Task: estimate the DFT (r2SCAN) result for the (101) facet of Sr₂Ir₄AlSi₃ (strontium iridium aluminum silicide) in P-4m2 (outermost layer half a layer of Sr, subsurface IrSi and, on the other side, outermost layer half a layer of Sr, subsurface IrAl).
Answer: average surface energy 1.49 J m-2 and average isotropic surface stress (positive = tensile) 2.1 N/m

Q: What does r²SCAN+rVV10 give for the (001) facet of CsLa₂CuSe₄ (cesium lanthanum copper selenide) in Cmcm (outermost layer half a layer of CsCuSe, subsurface Se)?
A: The surface formation energy is 0.57 J m-2.